Relaxed structures from a DFT study of the reaction O-H* + CoCp(CO)2 → O-Co(CO)2* + CpH (first ligand exchange) on hydroxylated monoclinic HfO2(-111), with 2.3 terminal OH and 2.3 bridging OH per nm²

They can include metastable forms and reference structures, such as a clean host or a free molecule. Learned potentials proposed many of the starting structures, and made any amorphous part.

A slab (C7CoH17Hf36O80), relaxed in r2SCAN+rVV10 with the first 45 atoms held:
141
Lattice="11.8704 0 0 -4.9449 11.0328 0 0 0 27.5" pbc="T T F"
H 5.751 0.775 6.004
H 0.148 4.439 6
H 6.411 8.122 6.001
O 6.536 0.742 6.556
O 0.933 4.409 6.553
O 7.196 8.091 6.554
H 7.313 2.317 6.789
H 1.708 5.995 6.787
H -3.897 9.674 6.787
O 7.827 3.063 7.194
O 2.221 6.74 7.193
O -3.384 10.418 7.194
O 10.59 0.437 7.717
O 4.985 4.115 7.717
O -0.62 7.793 7.717
O 4.18 0.523 7.891
O -1.425 4.201 7.891
O 4.84 7.878 7.891
O 1.743 1.992 8.309
Hf 9.5 2.307 8.263
O 8.008 5.67 8.308
Hf 3.895 5.984 8.263
O 2.403 9.348 8.307
Hf -1.71 9.662 8.263
Hf 6.26 0.164 8.485
O 8.253 0.694 8.528
Hf 3.756 2.563 8.468
Hf 0.655 3.841 8.484
O 2.648 4.372 8.528
Hf -1.849 6.241 8.467
Hf 6.92 7.519 8.484
O -2.957 8.05 8.527
Hf 4.416 9.918 8.467
Hf 0.508 0.409 8.787
Hf 6.774 4.087 8.787
Hf 1.168 7.764 8.787
O 5.817 2.115 9.188
O 0.213 5.793 9.187
O 6.478 9.47 9.187
O -0.555 2.245 9.378
O 5.71 5.923 9.378
O 0.105 9.6 9.378
O 8.502 3.201 9.728
O 2.897 6.879 9.728
O -2.708 10.556 9.728
O 3.698 2.767 10.435
O -1.907 6.442 10.434
O 4.361 10.12 10.434
O 6.613 0.15 10.79
O 1.008 3.825 10.786
O 7.274 7.504 10.79
O 0.207 0.299 10.938
O 6.468 3.975 10.936
O 0.864 7.656 10.942
Hf 5.491 1.978 11.296
Hf -0.113 5.655 11.295
Hf 6.153 9.332 11.295
Hf -0.266 2.276 11.544
Hf 5.996 5.953 11.546
O 4.223 0.414 11.609
O -1.38 4.089 11.619
O 4.886 7.768 11.619
Hf 0.39 9.636 11.568
O 9.626 1.681 11.676
Hf 8.511 3.493 11.75
O 4.019 5.358 11.673
O -1.584 9.035 11.687
Hf 2.905 7.172 11.751
Hf -2.692 10.853 11.753
Hf 8.361 0.12 11.983
Hf 2.755 3.797 11.986
Hf -2.847 7.468 11.986
O 1.771 1.795 12.356
O 8.03 5.465 12.351
O 2.433 9.15 12.35
O 7.234 1.953 12.507
O 1.629 5.629 12.505
O -3.968 9.309 12.509
O 4.551 3.006 12.849
O -1.058 6.673 12.847
O 5.216 10.362 12.842
O -0.278 2.531 13.576
O 5.977 6.2 13.58
O 0.384 9.916 13.596
O 8.801 3.521 13.921
O 3.202 7.194 13.918
O -2.392 10.897 13.937
O 2.422 3.668 14.08
O -3.198 7.314 14.076
O 3.096 11.021 14.076
Hf 1.475 1.682 14.512
Hf 7.732 5.354 14.506
Hf 2.133 9.039 14.496
O 6.264 8.743 14.743
O 5.592 1.394 14.772
Hf 7.588 1.924 14.806
Hf 4.492 3.22 14.812
O -0.008 5.061 14.758
Hf 1.981 5.606 14.806
Hf -1.112 6.885 14.811
Hf -3.611 9.279 14.776
Hf 5.161 10.565 14.804
O 0.249 0.09 15.002
Hf -1.261 3.457 15.031
O 6.508 3.771 15.014
Hf 5.004 7.146 15.038
O 0.905 7.446 14.996
Hf -0.605 10.838 15.11
O -1.542 8.89 15.315
O 9.667 1.567 15.412
O 4.049 5.249 15.426
O 3.258 1.697 15.568
O -2.35 5.329 15.583
O 3.936 9.021 15.554
O 0.414 2.707 16.107
O 6.689 6.394 16.104
O 1.153 10.064 16.072
H 0.939 3.457 16.493
H 7.205 7.161 16.471
H 1.655 10.816 16.487
O 7.327 1.327 16.74
O 1.69 5.012 16.75
O -3.856 8.672 16.716
H -3.013 8.563 17.168
H 8.137 1.279 17.255
H 2.507 4.983 17.256
O -1.098 10.583 17.553
H -2.625 6.204 17.712
O 2.157 7.914 17.98
C -0.912 9.545 18.055
C 1.04 7.99 18.225
H -0.239 5.241 18.491
C -2.075 6.503 18.592
Co -0.617 8.012 18.718
C -0.838 5.972 19.017
C -2.44 7.522 19.527
H -3.322 8.141 19.461
C -0.467 6.621 20.253
C -1.461 7.564 20.574
H 0.438 6.432 20.81
H -1.468 8.227 21.424

A slab (C7CoH17Hf36O80), relaxed in r2SCAN+rVV10 with the first 45 atoms held:
141
Lattice="11.8704 0 0 -4.9449 11.0328 0 0 0 27.5" pbc="T T F"
H 5.751 0.775 6.004
H 0.148 4.439 6
H 6.411 8.122 6.001
O 6.536 0.742 6.556
O 0.933 4.409 6.553
O 7.196 8.091 6.554
H 7.313 2.317 6.789
H 1.708 5.995 6.787
H -3.897 9.674 6.787
O 7.827 3.063 7.194
O 2.221 6.74 7.193
O -3.384 10.418 7.194
O 10.59 0.437 7.717
O 4.985 4.115 7.717
O -0.62 7.793 7.717
O 4.18 0.523 7.891
O -1.425 4.201 7.891
O 4.84 7.878 7.891
O 1.743 1.992 8.309
Hf 9.5 2.307 8.263
O 8.008 5.67 8.308
Hf 3.895 5.984 8.263
O 2.403 9.348 8.307
Hf -1.71 9.662 8.263
Hf 6.26 0.164 8.485
O 8.253 0.694 8.528
Hf 3.756 2.563 8.468
Hf 0.655 3.841 8.484
O 2.648 4.372 8.528
Hf -1.849 6.241 8.467
Hf 6.92 7.519 8.484
O -2.957 8.05 8.527
Hf 4.416 9.918 8.467
Hf 0.508 0.409 8.787
Hf 6.774 4.087 8.787
Hf 1.168 7.764 8.787
O 5.817 2.115 9.188
O 0.213 5.793 9.187
O 6.478 9.47 9.187
O -0.555 2.245 9.378
O 5.71 5.923 9.378
O 0.105 9.6 9.378
O 8.502 3.201 9.728
O 2.897 6.879 9.728
O -2.708 10.556 9.728
O 3.698 2.768 10.434
O -1.907 6.447 10.436
O 4.361 10.118 10.432
O 6.611 0.149 10.788
O 1.008 3.827 10.787
O 7.278 7.504 10.792
O 0.208 0.299 10.939
O 6.469 3.977 10.936
O 0.863 7.655 10.943
Hf 5.489 1.978 11.295
Hf -0.115 5.656 11.297
Hf 6.156 9.33 11.293
Hf -0.265 2.277 11.544
Hf 5.996 5.953 11.545
O 4.222 0.414 11.609
O -1.38 4.089 11.617
O 4.888 7.767 11.619
Hf 0.389 9.636 11.57
O 9.627 1.68 11.674
Hf 8.512 3.491 11.748
O 4.02 5.359 11.673
Hf 2.904 7.172 11.749
O -1.585 9.035 11.691
Hf -2.693 10.853 11.754
Hf 8.359 0.12 11.977
Hf 2.755 3.798 11.985
Hf -2.848 7.469 11.996
O 2.434 9.15 12.347
O 1.771 1.796 12.356
O 8.033 5.464 12.352
O 7.233 1.953 12.503
O 1.629 5.631 12.505
O -3.969 9.31 12.515
O 4.552 3.007 12.848
O 5.217 10.359 12.834
O -1.064 6.667 12.854
O -0.277 2.533 13.576
O 5.982 6.2 13.58
O 0.388 9.921 13.596
O 8.802 3.515 13.917
O 3.208 7.195 13.916
O -2.392 10.905 13.942
O 2.426 3.67 14.08
O -3.21 7.311 14.095
O 3.098 11.024 14.069
Hf 1.477 1.685 14.513
Hf 7.74 5.345 14.498
Hf 2.132 9.041 14.494
O 5.592 1.395 14.771
Hf 7.588 1.922 14.805
Hf 4.494 3.221 14.811
O -0.001 5.056 14.765
Hf 1.985 5.606 14.811
Hf -1.109 6.881 14.82
O 6.266 8.745 14.762
Hf -3.59 9.286 14.788
Hf 5.16 10.568 14.789
O 0.246 0.093 15.001
Hf -1.259 3.456 15.034
O 6.51 3.771 15.015
Hf 5.002 7.149 15.027
O 0.911 7.444 14.993
Hf -0.604 10.84 15.117
O -1.537 8.877 15.271
O 9.667 1.565 15.412
O 4.059 5.253 15.426
O 3.26 1.703 15.569
O -2.349 5.316 15.578
O 3.938 9.027 15.551
O 0.413 2.704 16.111
O 6.699 6.394 16.113
O 1.164 10.067 16.065
H 0.941 3.451 16.498
H 7.237 7.128 16.477
H 1.663 10.815 16.488
O 7.327 1.332 16.74
O 1.705 5 16.749
O -3.779 8.871 16.778
H 7.294 9.201 17.201
H 8.136 1.292 17.258
H 2.52 4.971 17.258
O -1.114 10.543 17.481
H -2.642 6.325 17.632
O 2.222 7.937 18.001
C -0.904 9.506 17.979
C 1.1 8 18.235
H -0.308 5.213 18.388
C -2.08 6.562 18.521
Co -0.568 8.002 18.68
C -0.874 5.958 18.93
H -3.237 8.247 19.411
C -2.397 7.574 19.481
C -0.467 6.568 20.174
C -1.42 7.545 20.527
H 0.431 6.327 20.722
H -1.395 8.184 21.394

A slab (C7CoH17Hf36O80), relaxed in r2SCAN+rVV10 with the first 45 atoms held:
141
Lattice="11.8704 0 0 -4.9449 11.0328 0 0 0 27.5" pbc="T T F"
H 5.751 0.775 6.004
H 0.148 4.439 6
H 6.411 8.122 6.001
O 6.536 0.742 6.556
O 0.933 4.409 6.553
O 7.196 8.091 6.554
H 7.313 2.317 6.789
H 1.708 5.995 6.787
H -3.897 9.674 6.787
O 7.827 3.063 7.194
O 2.221 6.74 7.193
O -3.384 10.418 7.194
O 10.59 0.437 7.717
O 4.985 4.115 7.717
O -0.62 7.793 7.717
O 4.18 0.523 7.891
O -1.425 4.201 7.891
O 4.84 7.878 7.891
O 1.743 1.992 8.309
Hf 9.5 2.307 8.263
O 8.008 5.67 8.308
Hf 3.895 5.984 8.263
O 2.403 9.348 8.307
Hf -1.71 9.662 8.263
Hf 6.26 0.164 8.485
O 8.253 0.694 8.528
Hf 3.756 2.563 8.468
Hf 0.655 3.841 8.484
O 2.648 4.372 8.528
Hf -1.849 6.241 8.467
Hf 6.92 7.519 8.484
O -2.957 8.05 8.527
Hf 4.416 9.918 8.467
Hf 0.508 0.409 8.787
Hf 6.774 4.087 8.787
Hf 1.168 7.764 8.787
O 5.817 2.115 9.188
O 0.213 5.793 9.187
O 6.478 9.47 9.187
O -0.555 2.245 9.378
O 5.71 5.923 9.378
O 0.105 9.6 9.378
O 8.502 3.201 9.728
O 2.897 6.879 9.728
O -2.708 10.556 9.728
O 3.699 2.772 10.438
O -1.902 6.443 10.434
O 4.358 10.123 10.433
O 6.611 0.15 10.789
O 1.014 3.826 10.794
O 7.272 7.504 10.785
O 0.205 0.298 10.938
O 6.469 3.979 10.942
O 0.868 7.653 10.94
Hf 5.485 1.984 11.306
Hf -0.108 5.652 11.296
Hf 6.149 9.331 11.292
Hf -0.266 2.278 11.542
Hf 0.393 9.633 11.544
O 4.222 0.411 11.615
O -1.379 4.091 11.614
Hf 5.994 5.958 11.56
O 4.881 7.769 11.608
O 9.625 1.682 11.673
Hf 8.511 3.495 11.748
O 4.021 5.358 11.688
O -1.585 9.034 11.673
Hf 2.909 7.173 11.754
Hf -2.7 10.846 11.751
Hf 8.359 0.123 11.982
Hf 2.766 3.789 12.003
Hf -2.848 7.474 11.978
O 8.036 5.475 12.346
O 1.77 1.788 12.357
O 2.43 9.151 12.355
O 7.235 1.956 12.505
O 1.637 5.628 12.515
O -3.982 9.3 12.506
O -1.05 6.682 12.844
O 5.211 10.359 12.845
O 4.545 2.988 12.871
O -0.284 2.53 13.572
O 5.985 6.24 13.589
O 0.381 9.899 13.575
O 8.815 3.525 13.915
O 3.208 7.217 13.935
O -2.413 10.852 13.908
O 2.418 3.648 14.103
O -3.165 7.341 14.076
O 3.082 11.031 14.077
Hf 1.466 1.668 14.504
Hf 7.735 5.363 14.486
Hf 2.132 9.045 14.506
O -0.007 5.071 14.743
O 5.602 1.391 14.787
Hf 7.587 1.938 14.802
Hf 1.995 5.607 14.798
Hf -1.103 6.886 14.805
O 6.255 8.756 14.781
Hf -3.622 9.277 14.798
Hf 5.153 10.578 14.803
Hf 4.482 3.2 14.863
O 0.245 0.089 15.014
Hf -1.254 3.468 15.029
O 6.513 3.78 14.982
O 0.905 7.453 14.999
Hf -0.606 10.818 15.037
Hf 4.996 7.162 15.091
O 9.668 1.572 15.414
O 4.062 5.243 15.374
O -1.543 8.921 15.422
O 3.238 1.613 15.548
O -2.34 5.341 15.586
O 3.916 9.059 15.554
O 0.417 2.711 16.099
O 6.76 6.402 16.052
O 1.078 10.07 16.107
H 0.937 3.461 16.49
H 7.271 7.153 16.459
H 1.594 10.814 16.505
O 1.702 5.023 16.732
O 7.362 1.38 16.762
O -3.859 8.67 16.752
H 8.223 1.254 17.172
H -3.004 8.631 17.192
O 4.757 3.146 17.341
H 2.487 4.98 17.283
O 4.484 7.086 17.611
H 8.699 5.264 17.927
C 5.283 3.915 18.033
C 5.084 6.305 18.231
Co 6.068 5.116 18.939
C 8.149 5.209 18.856
H 7.879 3.016 19.17
H 7.718 7.344 19.31
C 7.707 4.026 19.511
C 7.623 6.304 19.583
C 6.967 4.394 20.69
C 6.906 5.796 20.729
H 6.505 3.71 21.384
H 6.392 6.395 21.463

A slab (C7CoH17Hf36O80), relaxed in r2SCAN+rVV10 with the first 45 atoms held:
141
Lattice="11.8704 0 0 -4.9449 11.0328 0 0 0 27.5" pbc="T T F"
H 5.751 0.775 6.004
H 0.148 4.439 6
H 6.411 8.122 6.001
O 6.536 0.742 6.556
O 0.933 4.409 6.553
O 7.196 8.091 6.554
H 7.313 2.317 6.789
H 1.708 5.995 6.787
H -3.897 9.674 6.787
O 7.827 3.063 7.194
O 2.221 6.74 7.193
O -3.384 10.418 7.194
O 10.59 0.437 7.717
O 4.985 4.115 7.717
O -0.62 7.793 7.717
O 4.18 0.523 7.891
O -1.425 4.201 7.891
O 4.84 7.878 7.891
O 1.743 1.992 8.309
Hf 9.5 2.307 8.263
O 8.008 5.67 8.308
Hf 3.895 5.984 8.263
O 2.403 9.348 8.307
Hf -1.71 9.662 8.263
Hf 6.26 0.164 8.485
O 8.253 0.694 8.528
Hf 3.756 2.563 8.468
Hf 0.655 3.841 8.484
O 2.648 4.372 8.528
Hf -1.849 6.241 8.467
Hf 6.92 7.519 8.484
O -2.957 8.05 8.527
Hf 4.416 9.918 8.467
Hf 0.508 0.409 8.787
Hf 6.774 4.087 8.787
Hf 1.168 7.764 8.787
O 5.817 2.116 9.188
O 0.213 5.793 9.187
O 6.478 9.47 9.187
O -0.556 2.245 9.378
O 5.71 5.923 9.378
O 0.104 9.6 9.378
O 8.502 3.201 9.728
O 2.897 6.879 9.728
O -2.708 10.556 9.728
O 3.698 2.767 10.435
O -1.907 6.442 10.434
O 4.361 10.12 10.434
O 6.613 0.15 10.789
O 1.008 3.826 10.786
O 7.274 7.504 10.79
O 0.207 0.299 10.938
O 6.468 3.976 10.936
O 0.864 7.656 10.942
Hf 5.491 1.978 11.296
Hf -0.113 5.655 11.296
Hf 6.152 9.332 11.294
Hf -0.267 2.276 11.544
Hf 5.996 5.953 11.546
O 4.223 0.414 11.609
O -1.38 4.089 11.618
O 4.886 7.768 11.619
Hf 0.389 9.636 11.568
O 9.625 1.681 11.675
Hf 8.51 3.493 11.75
O 4.019 5.358 11.673
O -1.584 9.035 11.686
Hf 2.905 7.172 11.751
Hf -2.693 10.853 11.753
Hf 8.361 0.12 11.982
Hf 2.755 3.797 11.985
Hf -2.847 7.468 11.987
O 1.771 1.795 12.356
O 8.03 5.465 12.351
O 2.433 9.15 12.351
O 7.233 1.953 12.506
O 1.628 5.629 12.505
O -3.968 9.309 12.508
O 4.551 3.006 12.849
O -1.058 6.672 12.848
O 5.216 10.362 12.842
O -0.278 2.532 13.575
O 5.977 6.201 13.58
O 0.383 9.917 13.596
O 8.801 3.521 13.921
O 3.202 7.194 13.918
O -2.392 10.897 13.936
O 2.422 3.668 14.08
O -3.198 7.315 14.076
O 3.096 11.022 14.075
Hf 1.474 1.682 14.511
Hf 7.731 5.355 14.506
Hf 2.132 9.039 14.496
O 6.263 8.743 14.741
O 5.592 1.395 14.771
Hf 7.589 1.924 14.805
Hf 4.493 3.22 14.811
O -0.007 5.061 14.761
Hf 1.983 5.606 14.806
Hf -1.112 6.885 14.813
Hf -3.611 9.28 14.776
Hf 5.161 10.564 14.803
O 0.248 0.091 15.001
Hf -1.261 3.458 15.031
O 6.508 3.771 15.014
Hf 5.003 7.147 15.038
O 0.905 7.447 14.996
Hf -0.605 10.839 15.109
O -1.543 8.892 15.314
O 9.666 1.568 15.412
O 4.05 5.249 15.425
O 3.258 1.697 15.567
O -2.35 5.329 15.582
O 3.935 9.022 15.553
O 0.413 2.707 16.107
O 6.689 6.395 16.104
O 1.151 10.065 16.071
H 0.939 3.455 16.494
H 7.204 7.164 16.47
H 1.654 10.818 16.487
O 7.326 1.327 16.74
O 1.694 5.009 16.75
O -3.859 8.674 16.715
H -3.018 8.567 17.171
H 8.136 1.279 17.255
H 2.513 4.975 17.253
O -1.102 10.581 17.554
H -2.655 6.223 17.714
O 2.159 7.92 17.975
C -0.916 9.541 18.051
C 1.04 7.989 18.216
H -0.264 5.233 18.446
C -2.088 6.508 18.588
Co -0.617 8.006 18.709
C -0.85 5.963 18.987
C -2.432 7.519 19.541
H -3.311 8.145 19.496
C -0.454 6.597 20.223
C -1.438 7.542 20.572
H 0.457 6.395 20.764
H -1.427 8.194 21.43

A slab (C2CoH11Hf36O80), relaxed in r2SCAN+rVV10 with the first 45 atoms held:
130
Lattice="11.8704 0 0 -4.9449 11.0328 0 0 0 27.5" pbc="T T F"
H 5.751 0.775 6.004
H 0.148 4.439 6
H 6.411 8.122 6.001
O 6.536 0.742 6.556
O 0.933 4.409 6.553
O 7.196 8.091 6.554
H 7.313 2.317 6.789
H 1.708 5.995 6.787
H -3.897 9.674 6.787
O 7.827 3.063 7.194
O 2.221 6.74 7.193
O -3.384 10.418 7.194
O 10.59 0.437 7.717
O 4.985 4.115 7.717
O -0.62 7.793 7.717
O 4.18 0.523 7.891
O -1.425 4.201 7.891
O 4.84 7.878 7.891
O 1.743 1.992 8.309
Hf 9.5 2.307 8.263
O 8.008 5.67 8.308
Hf 3.895 5.984 8.263
O 2.403 9.348 8.307
Hf -1.71 9.662 8.263
Hf 6.26 0.164 8.485
O 8.253 0.694 8.528
Hf 3.756 2.563 8.468
Hf 0.655 3.841 8.484
O 2.648 4.372 8.528
Hf -1.849 6.241 8.467
Hf 6.92 7.519 8.484
O -2.957 8.05 8.527
Hf 4.416 9.918 8.467
Hf 0.508 0.409 8.787
Hf 6.774 4.087 8.787
Hf 1.168 7.764 8.787
O 5.817 2.115 9.188
O 0.213 5.793 9.187
O 6.478 9.47 9.187
O -0.555 2.245 9.378
O 5.71 5.923 9.378
O 0.105 9.6 9.378
O 8.502 3.201 9.728
O 2.897 6.879 9.728
O -2.708 10.556 9.728
O 3.706 2.788 10.424
O -1.91 6.456 10.434
O 4.377 10.143 10.441
O 6.625 0.131 10.801
O 1.009 3.839 10.774
O 7.288 7.528 10.797
O 6.47 3.98 10.939
O 0.866 7.662 10.948
O 0.205 0.295 10.951
Hf 5.499 1.968 11.283
Hf -0.112 5.656 11.283
Hf 6.156 9.336 11.297
Hf -0.271 2.289 11.538
Hf 6.004 5.968 11.536
O 4.874 7.774 11.549
O 4.223 0.409 11.55
O -1.39 4.087 11.583
Hf 0.378 9.636 11.6
O 9.635 1.663 11.721
O 4.043 5.367 11.718
O -1.6 9.035 11.695
Hf -2.688 10.871 11.737
Hf 8.508 3.492 11.763
Hf 2.907 7.179 11.763
Hf 8.358 0.104 11.998
Hf 2.761 3.813 11.969
Hf -2.853 7.467 12.009
O 1.771 1.833 12.325
O 8.023 5.466 12.357
O 2.43 9.142 12.387
O 7.231 1.943 12.501
O 1.63 5.638 12.495
O -3.971 9.321 12.575
O 4.532 2.954 12.819
O -1.081 6.64 12.836
O 5.197 10.255 12.896
O 6.045 6.416 13.542
O -0.258 2.602 13.56
O 0.376 9.933 13.624
O -2.331 10.952 13.835
O 8.814 3.515 13.925
O 3.234 7.176 13.955
O 8.036 0.002 14.096
O 2.484 3.721 14.082
O -3.219 7.328 14.12
Hf 1.492 1.729 14.462
Hf 7.728 5.4 14.526
Hf 2.1 9.056 14.524
O 0.029 5.044 14.749
Hf -3.504 9.394 14.749
O 0.248 0.165 14.817
O 5.568 1.368 14.815
Hf 7.578 1.917 14.799
Hf 4.506 3.15 14.78
Hf 1.99 5.628 14.834
Hf -1.107 6.836 14.789
Hf 5.177 10.608 14.838
O 6.494 3.761 14.854
Hf -1.26 3.464 15.041
O 0.913 7.44 14.995
Hf 5.088 7.246 15.054
O -1.489 8.795 15.165
O 6.422 8.842 15.166
Hf -0.712 10.809 15.201
O 9.681 1.564 15.421
O 4.173 5.29 15.514
O 3.943 9.054 15.541
O 3.241 1.733 15.57
O -2.341 5.305 15.58
O 0.433 2.687 16.1
O 6.534 6.196 16.076
O 1.066 10.054 16.147
O -2.59 10.408 16.445
H 0.944 3.413 16.53
H 1.569 10.793 16.559
O 7.316 1.473 16.761
O 1.712 5.074 16.752
H 1.931 0.124 16.878
Co 5.438 4.882 16.925
H 8.108 1.447 17.304
H 2.39 5.165 17.424
C 4.406 3.88 17.856
C 6.713 4.556 18.037
O 3.763 3.239 18.559
O 7.584 4.341 18.745

A slab (C2CoH11Hf36O80, net moment 2 μB), relaxed in r2SCAN+rVV10 with the first 45 atoms held:
130
Lattice="11.8704 0 0 -4.9449 11.0328 0 0 0 27.5" pbc="T T F"
H 5.751 0.775 6.004
H 0.148 4.439 6
H 6.411 8.122 6.001
O 6.536 0.742 6.556
O 0.933 4.409 6.553
O 7.196 8.091 6.554
H 7.313 2.317 6.789
H 1.708 5.995 6.787
H -3.897 9.674 6.787
O 7.827 3.063 7.194
O 2.221 6.74 7.193
O -3.384 10.418 7.194
O 10.59 0.437 7.717
O 4.985 4.115 7.717
O -0.62 7.793 7.717
O 4.18 0.523 7.891
O -1.425 4.201 7.891
O 4.84 7.878 7.891
O 1.743 1.992 8.309
Hf 9.5 2.307 8.263
O 8.008 5.67 8.308
Hf 3.895 5.984 8.263
O 2.403 9.348 8.307
Hf -1.71 9.662 8.263
Hf 6.26 0.164 8.485
O 8.253 0.694 8.528
Hf 3.756 2.563 8.468
Hf 0.655 3.841 8.484
O 2.648 4.372 8.528
Hf -1.849 6.241 8.467
Hf 6.92 7.519 8.484
O -2.957 8.05 8.527
Hf 4.416 9.918 8.467
Hf 0.508 0.409 8.787
Hf 6.774 4.087 8.787
Hf 1.168 7.764 8.787
O 5.817 2.115 9.188
O 0.213 5.793 9.187
O 6.478 9.47 9.187
O -0.555 2.245 9.378
O 5.71 5.923 9.378
O 0.105 9.6 9.378
O 8.502 3.201 9.728
O 2.897 6.879 9.728
O -2.708 10.556 9.728
O 3.698 2.764 10.436
O -1.906 6.446 10.436
O 4.356 10.12 10.433
O 6.611 0.147 10.785
O 1.009 3.822 10.788
O 7.274 7.498 10.787
O 0.206 0.301 10.938
O 6.473 3.979 10.939
O 0.867 7.655 10.939
Hf 5.49 1.977 11.296
Hf -0.114 5.654 11.295
Hf 6.152 9.331 11.295
Hf -0.267 2.274 11.547
Hf 5.998 5.955 11.547
Hf 0.394 9.631 11.548
O 4.226 0.414 11.629
O -1.379 4.089 11.618
O 4.885 7.768 11.62
O 9.625 1.682 11.674
O 4.02 5.36 11.675
O -1.58 9.036 11.682
Hf 8.513 3.496 11.75
Hf 2.906 7.172 11.751
Hf -2.699 10.845 11.756
Hf 8.36 0.12 11.982
Hf 2.756 3.797 11.986
Hf -2.847 7.475 11.995
O 1.774 1.788 12.364
O 8.038 5.473 12.362
O 2.43 9.148 12.36
O 7.237 1.951 12.499
O 1.632 5.628 12.503
O -3.974 9.304 12.487
O 4.555 3.016 12.846
O -1.052 6.676 12.848
O 5.207 10.369 12.842
O -0.277 2.53 13.579
O 5.986 6.209 13.581
O 0.384 9.894 13.579
O 8.803 3.515 13.915
O 3.201 7.2 13.923
O -2.409 10.868 13.946
O 2.429 3.658 14.084
O -3.164 7.341 14.099
O 3.083 11.017 14.082
Hf 1.471 1.677 14.516
Hf 7.739 5.358 14.508
Hf 2.126 9.034 14.514
O 5.601 1.403 14.72
O -0.001 5.057 14.745
O 6.234 8.749 14.711
Hf 7.596 1.933 14.801
Hf 4.496 3.224 14.809
Hf 1.994 5.6 14.81
Hf -1.096 6.852 14.819
Hf -3.664 9.283 14.832
Hf 5.138 10.571 14.805
O 0.222 0.102 15.003
Hf -1.259 3.453 15.043
O 6.511 3.779 15.009
Hf 5.003 7.145 15.037
O 0.911 7.44 15.009
Hf -0.581 10.859 15.031
O 9.658 1.568 15.409
O 4.066 5.248 15.408
O -1.471 8.915 15.403
O 3.273 1.675 15.572
O -2.342 5.306 15.56
O 3.918 9.02 15.576
O 0.423 2.707 16.101
O 6.699 6.414 16.099
O 1.083 10.083 16.096
H 0.934 3.457 16.509
H 7.222 7.149 16.506
H 1.6 10.829 16.506
O 7.29 1.344 16.724
O 1.707 5.005 16.729
O -3.763 8.738 16.715
H 8.054 1.32 17.305
H 2.474 4.976 17.306
Co -2.049 8.536 17.332
C -1.308 6.976 17.88
O -0.929 6.037 18.413
C -1.015 9.583 18.389
O -0.382 10.199 19.114

A slab (C2CoH11Hf36O80), relaxed in r2SCAN+rVV10 with the first 45 atoms held:
130
Lattice="11.8704 0 0 -4.9449 11.0328 0 0 0 27.5" pbc="T T F"
H 5.751 0.775 6.004
H 0.148 4.439 6
H 6.411 8.122 6.001
O 6.536 0.742 6.556
O 0.933 4.409 6.553
O 7.196 8.091 6.554
H 7.313 2.317 6.789
H 1.708 5.995 6.787
H -3.897 9.674 6.787
O 7.827 3.063 7.194
O 2.221 6.74 7.193
O -3.384 10.418 7.194
O 10.59 0.437 7.717
O 4.985 4.115 7.717
O -0.62 7.793 7.717
O 4.18 0.523 7.891
O -1.425 4.201 7.891
O 4.84 7.878 7.891
O 1.743 1.992 8.309
Hf 9.5 2.307 8.263
O 8.008 5.67 8.308
Hf 3.895 5.984 8.263
O 2.403 9.348 8.307
Hf -1.71 9.662 8.263
Hf 6.26 0.164 8.485
O 8.253 0.694 8.528
Hf 3.756 2.563 8.468
Hf 0.655 3.841 8.484
O 2.648 4.372 8.528
Hf -1.849 6.241 8.467
Hf 6.92 7.519 8.484
O -2.957 8.05 8.527
Hf 4.416 9.918 8.467
Hf 0.508 0.409 8.787
Hf 6.774 4.087 8.787
Hf 1.168 7.764 8.787
O 5.817 2.115 9.188
O 0.213 5.793 9.187
O 6.478 9.47 9.187
O -0.555 2.245 9.378
O 5.71 5.923 9.378
O 0.105 9.6 9.378
O 8.502 3.201 9.728
O 2.897 6.879 9.728
O -2.708 10.556 9.728
O 3.697 2.764 10.435
O -1.904 6.437 10.433
O 4.359 10.122 10.436
O 6.61 0.146 10.789
O 1.008 3.823 10.788
O 7.274 7.513 10.787
O 0.207 0.296 10.94
O 6.468 3.976 10.938
O 0.865 7.654 10.938
Hf 5.491 1.979 11.297
Hf -0.109 5.651 11.297
Hf 6.145 9.334 11.296
Hf -0.27 2.275 11.549
Hf 6 5.955 11.546
Hf 0.39 9.628 11.549
O 4.224 0.412 11.622
O -1.378 4.09 11.626
O 4.883 7.771 11.614
O 9.623 1.682 11.676
O 4.021 5.359 11.68
O -1.592 9.036 11.673
Hf -2.696 10.855 11.748
Hf 8.509 3.501 11.759
Hf 2.907 7.172 11.756
Hf 8.358 0.121 11.987
Hf 2.755 3.796 11.989
Hf -2.846 7.461 11.977
O 1.768 1.793 12.359
O 8.033 5.475 12.35
O 2.426 9.15 12.36
O 7.234 1.952 12.502
O 1.634 5.627 12.503
O -3.978 9.307 12.526
O 4.546 3.006 12.847
O -1.046 6.686 12.843
O 5.213 10.368 12.849
O -0.286 2.517 13.582
O 5.986 6.228 13.567
O 0.362 9.867 13.585
O 8.799 3.522 13.928
O 3.19 7.203 13.932
O -2.413 10.874 13.915
O 2.418 3.654 14.086
O -3.163 7.337 14.067
O 3.078 11.014 14.08
Hf 1.464 1.68 14.519
Hf 7.712 5.379 14.545
Hf 2.129 9.032 14.516
O 5.587 1.381 14.735
O -0.012 5.066 14.728
Hf -3.626 9.275 14.745
Hf 7.584 1.926 14.804
Hf 4.489 3.206 14.812
Hf 1.985 5.604 14.812
Hf -1.112 6.88 14.809
O 6.258 8.766 14.753
Hf 5.146 10.573 14.814
O 0.253 0.083 15.04
Hf -1.267 3.469 15.034
O 6.499 3.755 14.997
O 0.892 7.449 15.018
Hf -0.605 10.82 15.041
Hf 5.021 7.139 15.054
O 9.658 1.566 15.413
O 4.05 5.236 15.403
O -1.593 8.934 15.444
O 3.257 1.655 15.576
O -2.335 5.34 15.577
O 3.919 9.035 15.572
O 6.698 6.377 16.025
O 0.414 2.717 16.1
O 1.069 10.067 16.103
H 0.928 3.466 16.503
H 1.584 10.818 16.503
O 7.293 1.335 16.731
O 1.691 5.021 16.737
O 7.991 8.574 16.745
H 8.077 1.294 17.284
H 2.464 4.991 17.307
H -3.068 8.642 17.258
Co 6.663 7.435 17.556
C 5.542 6.358 18.265
O 4.801 5.626 18.743
C 6.494 8.542 18.86
O 6.349 9.305 19.701
